Formula & Symmetry & Case & Functional & Remark & Ionization energy [eV] \\
\hline
tetragonal FrK$_2$NbO$_4$(100) slab & No. 121 & 9.7 Å slab & hybrid DFT (HSE06) & - & 6.26 \\
monoclinic MgZnSi$_2$O$_6$(001) slab & No. 15 & 9.9 Å slab & DFT (r2SCAN) & - & 6.75 \\
Ga5As2Sb3 & I-4m2 & (100) surface, 4.2 Å film & hybrid DFT (HSE06) & - & 5.11 \\
rhombohedral In$_2$Ga$_2$N$_3$As(11-20) slab & No. 160 & 3.5 Å slab & DFT (r2SCAN) & - & 5.65 \\
Li3NbO4 & I4/mmm & (100) surface, 8.2 Å film & DFT-PBEsol & - & 6.15 \\
Ca3Al2O6 & I4/mmm & (101) surface, 7.2 Å film & hybrid DFT (HSE06) & - & 6.01 \\
monoclinic YMoN$_3$(010) slab & No. 11 & 5.4 Å slab & hybrid DFT (HSE06) & - & 4.70 \\
tetragonal NaBGeO$_4$(100) slab & No. 82 & 12.1 Å slab & DFT (r2SCAN) & - & 6.74 \\
monoclinic K$_2$HOBr(010) slab & No. 11 & 8.4 Å slab & DFT (r2SCAN) & - & 5.24 \\
orthorhombic ordered SnS$_{0.5}$Se$_{1.5}$ & No. 31 & sheet, N = 2 layers & HSE06+D3 & doubtful & 6.51 \\
monoclinic UPb$_2$TeO$_8$(001) slab & No. 14 & 4.0 Å slab & r2SCAN+rVV10 & - & 6.25 \\
monoclinic Sn$_3$Se$_4$(110) slab & No. 12 & 7.6 Å slab & optB86b-vdW & - & 5.16 \\
triclinic CsLiCdO$_2$(010) slab & No. 2 & 16.9 Å slab & BLYP+D3(BJ) & - & 3.27 \\
ScCuSe$_2$ & - & (110) film, about 11 Å thick, orientation given in the ordered crystal's axes, with sulfur in place of the outermost selenium & HSEsol & - & 5.73 \\
ordered HfSe$_{1.2}$Te$_{0.8}$ & - & sheet & hybrid DFT (HSE06) & - & 5.25 \\
SrScCuTe3 & P21/m & (010) surface, 4.2 Å film & r2SCAN+rVV10 & - & 5.35 \\
monoclinic RuPS(100) slab & No. 14 & 5.3 Å slab & DFT (r2SCAN) & - & 4.99 \\
tetragonal Fr$_2$SnI$_4$(100) slab & No. 139 & 6.1 Å slab & DFT (r2SCAN) & - & 4.85 \\
orthorhombic Ag$_2$GeSiS$_4$(110) slab & No. 31 & 10.3 Å slab & DFT (LDA) & - & 5.74 \\
orthorhombic Cs$_2$LiSb(010) slab & No. 63 & 8.7 Å slab & DFT-PBEsol & - & 1.56 \\
orthorhombic SiTe & No. 36 & sheet, N = 3 layers & HSE06+D3 & - & 4.87 \\
trigonal Pb$_6$STe$_5$(10-10) slab & No. 164 & 11.7 Å slab & hybrid DFT (HSE06) & - & 4.90 \\
monoclinic Sn$_2$Te$_5$(100) slab & No. 12 & 17.5 Å slab & SCAN & - & 4.76 \\
NaSnF2Cl & P21/m & (110) surface, 10.0 Å film & hybrid DFT (HSE06) & - & 6.56 \\
rhombohedral CsLi$_2$BiBr$_6$(11-20) slab & No. 148 & 3.5 Å slab & r2SCAN+rVV10 & - & 6.75 \\
tetragonal PbCdZn$_2$Se$_4$(100) slab & No. 82 & 12.2 Å slab & vdW-DF2 & doubtful: the cells may differ in a second way, such as a distortion that only some of them made, so their differences needn't come from the stated change & 5.53 \\
Rb2AuCuTe2 & - & (100) film, about 8 Å thick (on the ordered crystal's own axes), with K for the outermost Rb & DFT (r2SCAN) & - & 3.80 \\
ZrTi$_2$SnSe$_8$ & - & neutral $\mathrm{V_{Se}}$ defect (next to 1 Sn and 2 Ti) in a sheet, 24-atom supercell & mTASK & doubtful & 5.69 \\
trigonal AlSCl & No. 156 & sheet, 1 monolayer & vdW-DF-C09 & doubtful & 7.50 \\
tetragonal NbVO$_5$(100) slab & No. 129 & 10.2 Å slab & hybrid DFT (HSE06) & - & 8.35 \\
MoSTe & - & Sb substituting for Mo (8-fold site) in a sheet, 1 in 12 & DFT-PBEsol & - & 5.07 \\
tetragonal Ga$_2$GeTe(110) slab & No. 122 & 16.8 Å slab & DFT (LDA) & - & 4.76 \\